Computed values

| Compound | Case | Method | Remark | Result |
|---|---|---|---|---|
| glassy InGaZnO4 | O atom (bonded to 1 In, 1 Ga and 2 Zn; 3.46 Å from the defect) at an O vacancy (charge 0; the missing O was bonded to 1 In, 1 Ga and 1 Zn; nearest metals In at 1.4 Å, Ga at 1.6 Å, Zn at 2.3 Å, Zn at 2.8 Å and Zn at 3.0 Å) | LAK on r2SCAN geometries | such values missed their lab check; a learned potential made the glass | quadrupole coupling C_Q of ¹⁷O 2.09 MHz |
| amorphous GaZnO_x (Ga/Zn = 1/2) | O atom (bonded to 2 Ga and 1 Zn; 2.55 Å from the defect) at interstitial H (charge -1; as H on metal; nearest metals Ga at 1.6 Å, Zn at 1.8 Å, Zn at 2.8 Å, Ga at 2.9 Å and Ga at 2.9 Å) | HSE06 on r2SCAN geometries | such values missed their lab check; a learned potential made the glass; usually not the lowest form at this charge | quadrupole coupling C_Q of ¹⁷O -5.15 MHz |
| amorphous phase of In-Ga-Zn-O with 2:1:1 cation stoichiometry | O atom (bonded to 1 In, 1 Ga and 2 Zn at 1.87 to 2.09 Å), defect-free quenched configuration #4 | r2SCAN with semicore states | such values missed their lab check; a learned potential made the glass | quadrupole coupling C_Q of ¹⁷O 3.69 MHz |
| amorphous In-Ga-Zn oxide (In:Ga:Zn = 3:1:2) | O atom (bonded to 2 In and 2 Zn; 3.19 Å from the defect) at an O vacancy holding one H (charge +1; as H on metal; the missing O was bonded to 3 In; nearest metals In at 2.0 Å, In at 2.3 Å, In at 2.5 Å, Zn at 3.6 Å and In at 3.7 Å) | r²SCAN | such values missed their lab check; a learned potential made the glass | quadrupole coupling C_Q of ¹⁷O 2.77 MHz; field-gradient asymmetry η 0.55 |
| amorphous GaZnO_x (Ga/Zn = 1/1) | O atom (bonded to 2 Ga and 1 Zn at 1.85 to 1.96 Å), defect-free quenched configuration #2 | r2SCAN with semicore states | such values missed their lab check; a learned potential made the glass | quadrupole coupling C_Q of ¹⁷O 4.65 MHz |
| amorphous InZnO_x (In/Zn = 5/1) | O atom (neighbours In at 2.04 Å (which has 5 O), In at 2.05 Å (5 O), In at 2.09 Å (4 O); 2.63 Å from the defect) at interstitial H (charge -1; as H on metal; nearest metals In at 1.9 Å, In at 2.3 Å, Zn at 2.6 Å, Zn at 2.9 Å and In at 3.2 Å) | r²SCAN | such values missed their lab check; a learned potential made the glass; usually not the lowest form at this charge | quadrupole coupling C_Q of ¹⁷O 5.05 MHz; field-gradient asymmetry η 0.18 |
| amorphous InGaO_x (In/Ga = 3/1) | O atom (bonded to 4 In at 2.11 to 2.34 Å), defect-free quenched configuration #4 | LAK on r2SCAN geometries | such values missed their lab check; a learned potential made the glass | quadrupole coupling C_Q of ¹⁷O 2.85 MHz |